cubic Pt₃In₇ (Im3̄m, No. 229), Al_Pt, 1 of 12 replaced by DFT (PBEsol) → electronic DOS in a window of about ±0.4 eV centered on the Fermi energy 0.224 states/eV per atom
trigonal Ti₄Mo₄C₃N₅ (P3m1, No. 156), W_Mo (site 2 of 4), 25% W-doped by r2SCAN+rVV10 → electronic DOS in a window of about ±0.4 eV centered on the Fermi energy 0.486 states/eV per atom
SrPt3Si2 (P6/mmm), Sb substituting for Si, 5.56% Sb by HSE06 hybrid DFT → electronic DOS in a window of about ±0.4 eV centered on the Fermi energy 0.371 states/eV per atom
CuZn15 (P-6m2) by WC → electronic DOS in a window of about ±0.4 eV centered on the Fermi energy 0.188 states/eV per atom
trigonal Ba₃ScPb₂O₉ (P3̄m1, No. 164), V_Pb⁰, supercell size: 30 atoms by HSE06 hybrid DFT (remark: doubtful: the cell, or its vacuum, may be too small for this result) → electronic DOS in a window of about ±0.4 eV centered on the Fermi energy 0.196 states/eV per atom
orthorhombic Ir₂NiCu₂Al₅ (Amm2, No. 38), Cd_Al (next to 6 Al, 6 Cu and 2 Ni), 1 of 20 replaced by r2SCAN+SOC → electronic DOS in a window of about ±0.4 eV centered on the Fermi energy 0.260 states/eV per atom
trigonal YbZn₂As₂ (P3̄m1, No. 164) by HSE06 hybrid DFT (remark: doubtful) → electronic DOS in a window of about ±0.4 eV centered on the Fermi energy 0.009 states/eV per atom
Ba5Sr2Ca5 (C2/m), Sc substituting for Sr, 1 in 6 by DFT (PBEsol) → electronic DOS in a window of about ±0.4 eV centered on the Fermi energy 1.436 states/eV per atom